{"compound": "BiRu2Sb", "space_group": "No. 14", "system": "SL with (m, n) = (2, 2)", "method": "r²SCAN", "average nearest-neighbor distance around Sb (CN = 6) [Å]": 2.640, "average nearest-neighbor distance around Bi (CN = 6) [Å]": 2.809}